Simulation summary

With PBE+D3(BJ), we obtain for Al<sub>4</sub>TeSe<sub>2</sub>S [P3m1] (strained +1.5% in shear between [1-100] and [0001]) a lowest Γ-point phonon frequency excluding acoustic modes (imaginary reported as negative) of 22.71 cm-1.

Calculations on B2 RuAl (ε<sub>biax</sub> = -1.5% in the (001) plane) with DFT (PBE) yield a lowest Γ-point phonon frequency excluding acoustic modes (imaginary reported as negative) of 318.6 cm-1.

With DFT (PBEsol), we obtain for alpha-NaVO<sub>2</sub> (ε<sub>biax</sub> = -1.5% in the (001) plane) (remark: not the ground state) a lowest Γ-point phonon frequency excluding acoustic modes (imaginary reported as negative) of 194.0 cm-1.

With WC, we obtain for Ag<sub>3</sub>BrI<sub>2</sub> [P-3m1] a lowest Γ-point phonon frequency excluding acoustic modes (imaginary reported as negative) of 37.27 cm-1.